DFT results

| Crystal | Case | Method | Remark | Enthalpy relative to the I4mm phase [meV per atom] |
|---|---|---|---|---|
| beta-AgAlO2 | under 8 GPa | SevenNet-l3i5 (machine-learned potential) | doubtful: it includes the strain energy of another functional's geometry | -826.0 |